We ran SevenNet-0+D3(BJ) (machine-learned potential) on rhombohedral KNaLiAu3P2 [No. 160] and found that its heat of formation is -0.4 eV per atom.